{"formula": "tetragonal SrAgTeF", "sg": "P4/nmm", "xc": "r2SCAN", "specific heat cv at 298 K [J/(g K)]": 0.280}
{"formula": "monoclinic Y4Te2SeS4", "sg": "C2/m", "xc": "r²SCAN+rVV10", "specific heat cv at 298 K [J/(g K)]": 0.314}
{"formula": "Y3WO6(BO3)", "sg": "P63", "xc": "r2SCAN", "specific heat cv at 298 K [J/(g K)]": 0.414}
{"formula": "orthorhombic SrGeOS", "sg": "Pbcm", "xc": "r2SCAN", "specific heat cv at 298 K [J/(g K)]": 0.424}